{"formula": "Pt₆GeAl", "sg": "P4/mmm, #123", "case": "at 1.5 GPa", "xc": "PBE", "theoretical electronic band gap [eV]": 0.00}
{"formula": "HfZr₅N₆", "sg": "C2/m, #12", "case": "-0.75% biaxial strain in the (010) plane", "xc": "r2SCAN", "theoretical electronic band gap [eV]": 0.00}
{"formula": "ytterbium dihydride (YbH₂)", "sg": "Pnma, #62", "xc": "HSE06", "remark": "4f levels left out", "theoretical electronic band gap [eV]": 3.77}
{"formula": "VFeCoGe", "sg": "F-43m", "xc": "LAK", "remark": "doubtful", "theoretical electronic band gap [eV]": 0.00}